DFT results

- CoFO in Pca21: r2SCAN+rVV10 maximum on-site magnetic moment 2.56 Bohr magnetons, Js 0.00 T, energy by which FM order is favored over the best competing order -222 meV per magnetic atom